Mg7NiO8 in Fm-3m, temperature: 300, grain: 20 / Boltzmann equation in PET-OMat, on a structure that the potential relaxed and DFT didn't / share of the heat-carrying phonons' scattering that is by four-phonon collisions at 300 K by the Boltzmann equation in a learned potential: 6.4 % / free path beyond which half of the heat is carried at 300 K by the Boltzmann equation in a learned potential: 47.7 nm / lattice thermal conductivity along a at 300 K by the Boltzmann equation in a learned potential: 21.79 W/(m K) / lattice thermal conductivity along b at 300 K by the Boltzmann equation in a learned potential: 21.79 W/(m K) / lattice thermal conductivity along c at 300 K by the Boltzmann equation in a learned potential: 21.79 W/(m K) / mean lattice thermal conductivity in grains of 20 nm at 300 K by the Boltzmann equation in a learned potential: 8.76 W/(m K)
Mg3Co7Pt3Au13O26 in R3, temperature: 300, grain: 50 / Boltzmann equation in PET-MAD, on a structure that the potential relaxed and DFT didn't / share of the heat-carrying phonons' scattering that is by four-phonon collisions at 300 K by the Boltzmann equation in a learned potential: 7.2 % / free path beyond which half of the heat is carried at 300 K by the Boltzmann equation in a learned potential: 125.5 nm / lattice thermal conductivity along a at 300 K by the Boltzmann equation in a learned potential: 12.19 W/(m K) / lattice thermal conductivity along b at 300 K by the Boltzmann equation in a learned potential: 12.19 W/(m K) / lattice thermal conductivity along c at 300 K by the Boltzmann equation in a learned potential: 17.95 W/(m K) / mean lattice thermal conductivity in grains of 50 nm at 300 K by the Boltzmann equation in a learned potential: 5.12 W/(m K)
Cu2Lu5Pt8Sb8Sn2Y5 in I-4, temperature: 300 / Boltzmann equation in PET-MAD, on a structure that the potential relaxed and DFT didn't / share of the heat-carrying phonons' scattering that is by four-phonon collisions at 300 K by the Boltzmann equation in a learned potential: 3.0 % / free path beyond which half of the heat is carried at 300 K by the Boltzmann equation in a learned potential: 91.6 nm / lattice thermal conductivity along a at 300 K by the Boltzmann equation in a learned potential: 2.32 W/(m K) / lattice thermal conductivity along b at 300 K by the Boltzmann equation in a learned potential: 2.32 W/(m K) / lattice thermal conductivity along c at 300 K by the Boltzmann equation in a learned potential: 2.65 W/(m K)
Ag4Co3IrO8 in R-3m, temperature: 300, grain: 50 / Boltzmann equation in PET-MAD, on a structure that the potential relaxed and DFT didn't / share of the heat-carrying phonons' scattering that is by four-phonon collisions at 300 K by the Boltzmann equation in a learned potential: 16.4 % / free path beyond which half of the heat is carried at 300 K by the Boltzmann equation in a learned potential: 57.3 nm / lattice thermal conductivity along a at 300 K by the Boltzmann equation in a learned potential: 25.69 W/(m K) / lattice thermal conductivity along b at 300 K by the Boltzmann equation in a learned potential: 25.69 W/(m K) / lattice thermal conductivity along c at 300 K by the Boltzmann equation in a learned potential: 21.51 W/(m K) / mean lattice thermal conductivity in grains of 50 nm at 300 K by the Boltzmann equation in a learned potential: 11.38 W/(m K)